First-principles data

At the DFT-r2SCAN level, tetragonal Cd2SPo (I-42d, no. 122) shows a volume of 31.2 Å³ per atom.
According to r2SCAN+D3(BJ)-ATM, pyrite-type rhodium dioxide has a volume of 9.4 Å³ per atom.
At the rVV10 level, Nb2Mo2O11 (R-3m) shows a volume of 15.8 Å³ per atom.
At the mBEEF level, tetragonal Nb2VAu2 (I4/mmm, no. 139) shows a volume of 16.4 Å³ per atom.